Computed values

## amorphous MoO₃ with 4.1 OH/nm² (model of the native oxide on Mo), reaction Ru(tmm)(CO)3 → Ru(tmm)(CO)2* + CO (Ru(tmm)(CO)3 = tricarbonyl(trimethylenemethane)ruthenium) at a full inhibitor layer of bis(dimethylamino)dimethylsilane (bound by SiMe2(NMe2)2 + H* → SiC4H12N* + C2H7N; 2.0 per nm²), less one molecule per cell,, at a gas pressure of 10 Pa, in a 1.46 nm² simulation cell
transition-state theory on r2SCAN+rVV10 results
remark: not checked against measurements; an unconfirmed saddle; one patch of a glass that a learned potential made; with estimated vibrations
lg(r_net / s⁻¹) per site, competing pathways excluded, T = 150 °C: -12.2
lg(r_net / s⁻¹) per site, competing pathways excluded, T = 250 °C: -9.8
lg(r_net / s⁻¹) per site, competing pathways excluded, T = 350 °C: -8.2

## amorphous HfO2 with 6.7 OH per nm², reaction O-[C3H9Si]* + ZrCl4 → O-ZrCl3* + [C3H9Si]Cl at a full inhibitor layer of (dimethylamino)trimethylsilane (bound by SiMe3(NMe2) + H* → SiC3H9* + C2H7N; 2.5 per nm²), less one molecule per cell,, 1.19 nm² cell, gas at 10 Pa
transition-state theory on r2SCAN+rVV10 results
remark: not checked against measurements; one patch of a glass that a learned potential made; with estimated vibrations
lg(r_net / s⁻¹) per site, competing pathways excluded, T = 150 °C: -14.5
lg(r_net / s⁻¹) per site, competing pathways excluded, T = 250 °C: -9.2
lg(r_net / s⁻¹) per site, competing pathways excluded, T = 350 °C: -5.6

## Ru (0001), bare, reaction [C5HF6O2]* + Ru(tmm)(CO)3 → [C5HF6O2]Ru(tmm)(CO)2* + CO (Ru(tmm)(CO)3 = tricarbonyl(trimethylenemethane)ruthenium) at a full inhibitor layer of hexafluoroacetylacetone (enol) (bound by Hhfac → C5HO2F6* + ½ H2; 2.5 per nm²), at a gas pressure of 10 Pa, in a 1.57 nm² simulation cell
transition-state theory on rev-vdW-DF2//r2SCAN+rVV10 results
remark: not checked against measurements; from a constrained structure, not a true saddle; the final products' energy is unknown; with estimated vibrations
lg(r_net / s⁻¹) per site, competing pathways excluded, T = 150 °C: -31.5
lg(r_net / s⁻¹) per site, competing pathways excluded, T = 250 °C: -25.8
lg(r_net / s⁻¹) per site, competing pathways excluded, T = 350 °C: -21.8

## Mo (110), bare, reaction Si(OH)(OtBu)3 → Si(OtBu)3* + OH* (Si(OH)(OtBu)3 = tris(tert-butoxy)(hydroxy)silane) at a full inhibitor layer of butanethiol (bound by BuSH → C4H9S* + ½ H2; 5.9 per nm²), at a gas pressure of 10 Pa, in a 1.54 nm² simulation cell
transition-state theory on rev-vdW-DF2//r2SCAN+rVV10 results
remark: not checked against measurements; a structure isn't fully relaxed; a surface atom is drawn up, over an unknown barrier; from a constrained structure, not a true saddle; the final products' energy is unknown; with estimated vibrations
lg(r_net / s⁻¹) per site, competing pathways excluded, T = 150 °C: -107.7
lg(r_net / s⁻¹) per site, competing pathways excluded, T = 250 °C: -87.8
lg(r_net / s⁻¹) per site, competing pathways excluded, T = 350 °C: -74.3

## amorphous SiO₂ surface with an OH density of 4.1 nm⁻², reaction O-[C3H9Si]* + Ru(EtCp)(NC4H4) → O-Ru(NC4H4)* + [C3H9Si]EtCp (Ru(EtCp)(NC4H4) = (ethylcyclopentadienyl)(pyrrolyl)ruthenium) at a full inhibitor layer of (dimethylamino)trimethylsilane (bound by SiMe3(NMe2) + H* → SiC3H9* + C2H7N; 2.8 per nm²), less one molecule per cell,, at a gas pressure of 10 Pa, in a 1.45 nm² simulation cell
transition-state theory on optB88-vdW//r2SCAN+rVV10 results
remark: not checked against measurements; a higher saddle may lie on the way; from a constrained structure, not a true saddle; one patch of a glass that a learned potential made; the slab has a lower form; with estimated vibrations
lg(r_net / s⁻¹) per site, competing pathways excluded, T = 150 °C: -37.9
lg(r_net / s⁻¹) per site, competing pathways excluded, T = 250 °C: -31.0
lg(r_net / s⁻¹) per site, competing pathways excluded, T = 350 °C: -26.4

## β-Si3N4(0001) with 6.0 Cl and 6.0 NH per nm², reaction Cl* + HfCp(NMe2)3 → NMe2* + Hf(C5H5)Cl(NMe2)2 (HfCp(NMe2)3 = (cyclopentadienyl)tris(dimethylamido)hafnium), 1.50 nm² cell, gas at 10 Pa
transition-state theory on optB88-vdW//r2SCAN+rVV10 results
remark: r2SCAN+rVV10 missed its lab check on sticking probabilities
lg(r_net / s⁻¹) per site, competing pathways excluded, T = 150 °C: -30.7
lg(r_net / s⁻¹) per site, competing pathways excluded, T = 250 °C: -26.0
lg(r_net / s⁻¹) per site, competing pathways excluded, T = 350 °C: -22.9
lg(r_net / s⁻¹) per site, competing pathways excluded, T = 450 °C: -20.6

## W (110), bare, reaction [C4H9S]* + MoOCl4 → Cl* + [C4H9S]MoOCl3* at a full inhibitor layer of butanethiol (bound by BuSH → C4H9S* + ½ H2; 6.1 per nm²), at a gas pressure of 10 Pa, in a 1.48 nm² simulation cell
transition-state theory on r2SCAN+rVV10 results
remark: not checked against measurements; each molecule is taken to wait as the bound ion; from a constrained structure, not a true saddle; the adsorbed precursor is ionized, so this holds only at about one per cell; the product can fall back, so it assumes a further step that takes 1 s; the top may be a constrained point on the way into the layer; with estimated vibrations
lg(r_net / s⁻¹) per site, competing pathways excluded, T = 250 °C: -15.8
lg(r_net / s⁻¹) per site, competing pathways excluded, T = 400 °C: -9.8
lg(r_net / s⁻¹) per site, competing pathways excluded, T = 550 °C: -8.8

## bare TiN(100), reaction Mo(cht)(CO)3 → Mo(cht)(CO)2* + CO* (and then CO leaves to the gas; Mo(cht)(CO)3 = tricarbonyl(cycloheptatriene)molybdenum) at a full inhibitor layer of ethanol (bound by EtOH → C2H5O* + ½ H2; 6.7 per nm²), less one molecule per cell,, 1.78 nm² cell, gas at 10 Pa
transition-state theory on optB88-vdW//r2SCAN+rVV10 results
remark: not checked against measurements; from a constrained structure, not a true saddle; with estimated vibrations
lg(r_net / s⁻¹) per site, competing pathways excluded, T = 150 °C: -15.4
lg(r_net / s⁻¹) per site, competing pathways excluded, T = 250 °C: -13.1
lg(r_net / s⁻¹) per site, competing pathways excluded, T = 350 °C: -11.5

## Cu (111), bare, reaction [C6H6N]* + Si2Cl6 → Cl* + [C6H6N]Si(SiCl3)Cl2 at a full inhibitor layer of aniline (bound by aniline → C6H6N* + ½ H2; 5.4 per nm²), at a gas pressure of 10 Pa, in a 1.48 nm² simulation cell
transition-state theory on r2SCAN+rVV10 results
remark: not checked against measurements; a higher saddle may lie on the way; a surface atom is drawn up, over an unknown barrier; an inhibitor lifts off the surface, over an unknown barrier; an unconfirmed saddle; with estimated vibrations
lg(r_net / s⁻¹) per site, competing pathways excluded, T = 250 °C: -16.7
lg(r_net / s⁻¹) per site, competing pathways excluded, T = 400 °C: -13.0
lg(r_net / s⁻¹) per site, competing pathways excluded, T = 550 °C: -10.6

## Rh (111), bare, reaction [C4H9S]* + HfCl4 → Cl* + [C4H9S]HfCl3 at a full inhibitor layer of butanethiol (bound by BuSH → C4H9S* + ½ H2; 7.0 per nm²), at a gas pressure of 10 Pa, in a 0.99 nm² simulation cell
transition-state theory on rev-vdW-DF2//r2SCAN+rVV10 results
remark: not checked against measurements; an inhibitor lifts off the surface, over an unknown barrier; from a constrained structure, not a true saddle; its electronic state is in doubt; r2SCAN+rVV10's magnetism here may be an artefact; the final products' energy is unknown; with estimated vibrations
lg(r_net / s⁻¹) per site, competing pathways excluded, T = 150 °C: -43.8
lg(r_net / s⁻¹) per site, competing pathways excluded, T = 250 °C: -35.5
lg(r_net / s⁻¹) per site, competing pathways excluded, T = 350 °C: -29.9

## La₂O₃(0001) (hexagonal, hydroxylated, 10.0 OH/nm²), reaction MoCl5 → MoCl4* + Cl* at a full inhibitor layer of butanethiol (bound by BuSH + OH* → C4H9S* + H2O; 5.8 per nm²), at a gas pressure of 10 Pa, in a 1.20 nm² simulation cell
transition-state theory on r2SCAN+rVV10 results
remark: not checked against measurements; a structure isn't fully relaxed; a surface atom is drawn up, over an unknown barrier; from a constrained structure, not a true saddle; the final products' energy is unknown; the slab has a lower form; the surface has many forms, and lower ones may exist; with estimated vibrations
lg(r_net / s⁻¹) per site, competing pathways excluded, T = 250 °C: -32.7
lg(r_net / s⁻¹) per site, competing pathways excluded, T = 400 °C: -25.8
lg(r_net / s⁻¹) per site, competing pathways excluded, T = 550 °C: -21.4

## hydroxylated wurtzite ZnO(0001), with 5.6 bridging OH per nm², reaction MoO2Cl2 → MoO2Cl* + Cl* at a full inhibitor layer of (dimethylamino)trimethylsilane (bound by SiMe3(NMe2) + H* → SiC3H9* + C2H7N; 2.8 per nm²), less one molecule per cell,, 1.44 nm² cell, gas at 10 Pa
transition-state theory on rev-vdW-DF2//r2SCAN+rVV10 results
remark: not checked against measurements; the polar slab has an unscreened field; the product can fall back, so it assumes a further step that takes 1 s; with estimated vibrations
lg(r_net / s⁻¹) per site, competing pathways excluded, T = 250 °C: 3.3
lg(r_net / s⁻¹) per site, competing pathways excluded, T = 400 °C: 2.4
lg(r_net / s⁻¹) per site, competing pathways excluded, T = 550 °C: -0.2

## model of the native oxide film on cobalt, wurtzite CoO(0001) with bridging OH at a surface density of 5.7 nm⁻², reaction C2H5O* + H2O → EtOH + OH* at a full inhibitor layer of ethanol (bound by EtOH + OH* → C2H5O* + H2O; 5.7 per nm²), at a gas pressure of 10 Pa, in a 1.40 nm² simulation cell
transition-state theory on HSE06-D3(BJ)//r2SCAN+rVV10 results
remark: r2SCAN+rVV10 missed its lab check on layers' densities and losses; includes a rearrangement of the surface; the loss may only thin the layer; the reference surface relaxed to a lower form
lg(r_net / s⁻¹) per site, competing pathways excluded, T = 150 °C: 1.9
lg(r_net / s⁻¹) per site, competing pathways excluded, T = 250 °C: 1.6
lg(r_net / s⁻¹) per site, competing pathways excluded, T = 350 °C: 1.5
lg(r_net / s⁻¹) per site, competing pathways excluded, T = 450 °C: 1.3

## amorphous Al₂O₃ surface with an OH density of 7.2 nm⁻², reaction [C6H5N]H* + ZnEt2 → [C6H5N]ZnEt* + C2H6 (ZnEt2 = diethylzinc) at a full inhibitor layer of aniline (bound by aniline + OH* → C6H6N* + H2O; 4.5 per nm²), less one molecule per cell,, at a gas pressure of 10 Pa, in a 1.11 nm² simulation cell
transition-state theory on ωB97M-V//r2SCAN+rVV10 results
remark: not checked against measurements; an unconfirmed saddle; crowded by its periodic images; one patch of a glass that a learned potential made; the separated products may be too high; the slab has a lower form; with estimated vibrations
lg(r_net / s⁻¹) per site, competing pathways excluded, T = 150 °C: -11.9
lg(r_net / s⁻¹) per site, competing pathways excluded, T = 250 °C: -10.0
lg(r_net / s⁻¹) per site, competing pathways excluded, T = 350 °C: -8.7

## Si(100)-(2×1), with one OH and one H on each dimer, and every OH on the same side of the row, reaction Ru(tmm)(CO)3 → Ru(tmm)(CO)2* + CO (Ru(tmm)(CO)3 = tricarbonyl(trimethylenemethane)ruthenium) at a full inhibitor layer of (dimethylamino)trimethylsilane (bound by SiMe3(NMe2) + H* → SiC3H9* + C2H7N; 3.4 per nm²), 1.18 nm² cell, gas at 10 Pa
transition-state theory on rev-vdW-DF2//r2SCAN+rVV10 results
remark: not checked against measurements; a surface atom is drawn up, over an unknown barrier; from a constrained structure, not a true saddle; its electronic state is in doubt; other bonds change too; the final products' energy is unknown; with estimated vibrations
lg(r_net / s⁻¹) per site, competing pathways excluded, T = 150 °C: -59.6
lg(r_net / s⁻¹) per site, competing pathways excluded, T = 250 °C: -48.3
lg(r_net / s⁻¹) per site, competing pathways excluded, T = 350 °C: -40.6

## model ruthenium native oxide, disordered RuO₂ on Ru(0001), OH density 3.8 per nm², reaction O-H* + hexyne → O-(hexyne·H)* (hexyne = 3-hexyne), at a gas pressure of 10 Pa, in a 1.57 nm² simulation cell
transition-state theory on optB88-vdW//r2SCAN+rVV10 results
remark: r2SCAN+rVV10 missed its lab check on sticking probabilities; a structure isn't fully relaxed; its electronic state is in doubt; one patch of a glass that a learned potential made; other bonds change too; the path was followed in a higher electronic state; the product can fall back, so it assumes a further step that takes 1 s; with estimated vibrations
lg(r_net / s⁻¹) per site, competing pathways excluded, T = 150 °C: -5.6
lg(r_net / s⁻¹) per site, competing pathways excluded, T = 250 °C: -4.7
lg(r_net / s⁻¹) per site, competing pathways excluded, T = 350 °C: -4.1
lg(r_net / s⁻¹) per site, competing pathways excluded, T = 450 °C: -5.0